First-principles data

compound  system  method  remark  result
zircon-type ZrSiO₄  hydrogen interstitial next to substitutional aluminum on the silicon site (Hᵢ–Al_{Si}), charge 0, atom: Al with 4 O at 1.70 to 1.80 Å, part of the defect  r2SCAN ΔSCF  such values missed their lab check, which had only other elements  Al 2p BE shift referenced to the aluminum-on-silicon defect with charge -1 0.79 eV; initial-state term of ΔE_B(Al 2p) (reference: Al on the Si site, defect charge -1) 0.74 eV; final-state screening term in ΔE_B(Al 2p) relative to Al_Si(q = -1) 0.05 eV
amorphous Al2O3 on amorphous SiO2  Al atom (bonded to 1 H at 1.68 Å and 4 O at 1.78 to 1.96 Å; bonded to the added H; 1.6 Å into the amorphous Al2O3 from the interface) at interstitial H (charge -1; 2.2 Å into the amorphous Al2O3 from the interface) in a stack  PBEsol ΔSCF on HSE06 geometries  atoms' shifts narrowly missed their lab check; one small model of the interface; includes a wider rearrangement of the stack; the frozen core made Al's shifts 12% off in test molecules  Al 2p BE shift vs. the same atom without the defect -0.78 eV; Al 2p chemical shift due to initial-state effects, relative to the same atom in the defect-free system -0.54 eV; Al 2p ΔBE, final-state part (with defect minus without, same atom) -0.24 eV
amorphous Al2O3 on monolayer MoS2  Al atom (bonded to 3 O at 1.71 to 1.86 Å and 1 S at 2.23 Å; bonded to the added S; 2.1 Å into the amorphous Al2O3 from the interface) at S on O's site (charge 0; 1.0 Å into the amorphous Al2O3 from the interface) in a stack  HSE06 ΔSCF on HSE06+D3(BJ) geometries  atoms' shifts narrowly missed their lab check; one small model of the interface; the frozen core made Al's shifts 12% off in test molecules  Al 2p BE shift vs. the same atom without the defect -0.29 eV
monoclinic HfO2(001) between Ti3AlC(001) electrodes  Al atom (bonded to 7 Ti at 2.72 to 2.90 Å, 1 Al at 2.74 Å and 1 Hf at 3.35 Å; bonded to the added Al; in the electrode's outer plane) at Al on Ti's site (in the electrode's outer plane) in a stack  LAK ΔSCF on r2SCAN geometries  atoms' shifts narrowly missed their lab check; one small model of the interface; the stack's own moments are left out; the frozen core made Al's shifts 12% off in test molecules  Al 2p BE shift vs. the same atom without the defect 0.19 eV